formula; space group; system; method; remark; result
TiCu3; P63/mmc, No. 194; -; PET-OMAD-S (machine-learned potential); -; B0 144 GPa
(010) InAlTe3 surface; P21/c, No. 14; film 4.1 angstroms in thickness; HSE12+SOC; -; electron affinity (EA) 3.3 eV
V2Al3; C2/m, No. 12; germanium replacing aluminum (14-fold site), 16.7% Ge substitution; r²SCAN; doubtful: the average over energy may be far from the value at the Fermi level itself, and can even change the other way; average DOS within approximately ±0.4 eV of the Fermi level 0.451 states/eV per atom
AuCoS2; P63/mmc; (11-20) surface, 5.0 Å film; r2SCAN+rVV10; -; electron work function 5.5 eV
Mg2HgZnSe4; I-42m, No. 121; -; HSE; -; calculated VBM–CBM gap 2.1 eV
Zr2V3Mn; R-3m, No. 166; hafnium replacing zirconium, substitution level 1/8; r²SCAN; -; average DOS within approximately ±0.4 eV of the Fermi level 1.038 states/eV per atom
HfZr2W3N6; P3, No. 143; -; GGA-PBEsol; -; "average DOS within approximately ±0.4 eV of the Fermi level 0.167 states/eV per atom; mixing energy relative to HfWN2 and ZrWN2 in the P-6 structure -0.674 meV atom⁻¹"
Pd3Au4; Immm, No. 71; neutral antisite palladium on the gold sublattice (next to 4 Au and 8 Pd), 35-site supercell, μ_Au at the Au-rich limit; SevenNet-l3i5 (machine-learned potential); -; formation energy E_f 0.4 eV
In3AlN3P; P3m1, No. 156; gallium replacing indium (next to 4 N), substitution level 1/12; PET-OMat-S (machine-learned potential); -; substitutional energy -0.8 eV
HfZrAsP; R3m, No. 160; -; r²SCAN; -; average DOS within approximately ±0.2 eV of the Fermi level 0.138 states/eV per atom
NbCoTe2; Cmce, No. 64; isolated sheet, 1 layer thick; GGA-PBEsol; -; average DOS within approximately ±0.2 eV of the Fermi level 0.782 states/eV per atom
(100) Pt5Cu4 surface; I4/mmm, No. 139; film 12.1 angstroms in thickness; r²SCAN; -; electron work function 4.9 eV